Computed values

* orthorhombic HfNbSi2 (No. 26): PBE DOS within ~0.2 eV of E_F 0.472 states/eV per atom